Within harmonic transition-state theory on RPBE//rev-vdW-DF2, bond scission in adsorbed NHNH to give 2 NH* on Ir(100) is found to have a log10 of the forward rate constant in s⁻¹ (200 °C) of 8.4, a log10 of the forward rate constant in s⁻¹ (300 °C) of 9.3, a log10 of the forward rate constant in s⁻¹ (400 °C) of 9.9, a log10 of the backward rate constant in s⁻¹ (300 °C, per site at unit coverages) of 3.8 and a log10 of the reaction probability per collision from the gas (300 °C) of 0.0.